First-principles data

Q: What does r2SCAN ΔSCF on r2SCAN+rVV10 geometries give for a surface Hf atom (bonded to 4 O, and to Cl of the adsorbate; 0.9 Å below the adsorbate-free surface's top heavy atom) beside reacted SiMe3Cl (split into C3H9Si (on O) and Cl (on Hf)) on clean (001)-oriented monoclinic HfO2 surface (coverage 0.95 per nm²) (remark: its lab check passed, but had no case like this; the surface is metastable, as it has a lower form; its calibration, in a metal, may not carry over; other products may be lower; less sure for a transition metal in a compound)?
A: The core-level Hf 4f7/2 binding energy (from the vacuum level of the adsorbate-free surface, calibrated to one measured line) is 22.12 eV.